Computed values

YbScAu2 (Fm-3m, no. 225) | r2SCAN+rVV10 | magnitude of the spin polarisation of the Fermi-level density of states: 22 %
GeO2, doped with 10^19.3 cm⁻³ Ga, grown at 1300 °C with anion share 0.9 and 10^−0.5 bar of hydrogen, annealed at 375 °C | Our DFT code (r2SCAN) (remark: hydrogen from H2 or its compound with the anion, whichever gives it the lower chemical potential) | electron chemical potential at 300 K: 0.0544 eV | acceptor transition level relative to the VBM: 0.112 eV | log10 of the number of compensating elementary charges per cm³: 13.59 | decimal logarithm of the solubility in atoms per cubic centimetre: 20.59 | supersaturation Δμ: -0.861 eV
YTiO2N (Cc, no. 9) | r2SCAN meta-GGA | density ρ: 5.18 g/cm³ | E_coh per atom: 6.82 eV per atom
Ba3Gd2Y2O9 (R3) | r2SCAN meta-GGA | maximum atomic magnetic moment μ_max: 6.83 μ_B | magnetization: 0.00 T | E(lowest non-FM order) − E(FM): -4 meV per magnetic atom
Li2PtAs (F-43m, no. 216), (111) slab | r2SCAN+rVV10 | surface energy per unit area: 0.65 J/m2
45-nm-thick silicon with 5.3×10²⁰ P atoms/cm³ on a wafer with 1×10¹⁸ In atoms/cm³ following heat treatment at 1250 °C for 0.001 s | VASP (LDA) | junction shift due to drive-in: 5.56 nm | sheet resistance R_s: 105 Ω/sq | doping abruptness at the junction: 0.754 nm/decade | active doping level at the surface: 40.4 10¹⁹ cm⁻³
Ag2TeS3 (Cc, no. 9), interstitial H (H_i) | the study of a defect (r2SCAN, against HSE06's band edges) | energy of formation of the defect with the Fermi energy at the gap centre, in the growth limit that favours it: 1.17 eV
10 um 3C-C with 2E15/cm3 doping | PBE bands corrected to HSE06 with PBE electron-phonon scattering, in energy-diffusion and device equations | BV: 2140 V
CrOCl2 (Immm, no. 71) | r2SCAN+U+rVV10 | ΔH_f: -1.39 eV per atom
GaInAs2 on Ga3InAs4 at −1% strain, anion first, with Zn–S pairs | VASP (LAK) (remark: positive if it keeps its carrier in the second material) | valence-band lineup: 0.488 eV | conduction-band offset ΔE_c: -0.674 eV
MgZn2-type Mo2Ni3Si | r2SCAN meta-GGA (remark: the magnetic order is undecided) | magnetic moment per atom: 0.24 μB per atom
Be-doped GaAs (10^19.21 cm⁻³) grown at 950 °C with an anion share of 0.41 | Our DFT code (r2SCAN) | log10 of the hole concentration in cm⁻³: 19.21 | acceptor transition level relative to the VBM: 0.0202 eV | log10 of the number of compensating elementary charges per cm³: 12.92 | supersaturation Δμ: -0.771 eV
Lu2YPt (Pnma, no. 62) | BEEF-vdW | volume: 26.5 A^3/atom
zinc-blende InAs, (100) slab | r2SCAN+rVV10 | surface energy per unit area: 0.86 J/m2 [expt.: InAs (F-43m): surface energy 0.43 J/m² (single crystal, (110) face, indentation)]
Ba3Ca2ThSi3 (P4/nmm, no. 129) | DFT (PBE) | ΔH_f: -0.37 eV per atom
Sr2Pt2Cd (Immm, no. 71), (011) slab | r2SCAN meta-GGA | surface energy per unit area: 0.79 J/m2
LaRhGe (Pnma, no. 62), (101) slab | r2SCAN meta-GGA | surface energy per unit area: 1.03 J/m2
Ru: the Ru(0001) surface with 2 Cl and 1 Cu added, and 1 Ru removed, structure 4653f4 | r2SCAN meta-GGA | energy relative to the starting structure: -0.23 eV
K3Ag3As2 (R-3m, no. 166) | r2SCAN+rVV10 | magnetic moment per atom: 0.00 μB per atom
InIrV2O8 (C2/m, no. 12) | r2SCAN meta-GGA | density ρ: 5.77 g/cm³ | decomposition energy (negative if stable): 13 meV per atom | E_coh per atom: 5.49 eV per atom
Ga4As (P-3m1, no. 164), (10-12) slab | r2SCAN meta-GGA | work function: 4.74 eV
Au (P63/mmc, no. 194) | r2SCAN meta-GGA | ΔH_f: 0.00 eV per atom
CH2-bridged Si dimer with Cl on the left atom and Br on the right at a strain of +1% | r2SCAN ΔSCF with a full core hole | ΔBE(Si 2p, right atom): 0.81 eV
LaBN2 (R-3m, no. 166) | r2SCAN+rVV10 | ΔH_f: -1.50 eV per atom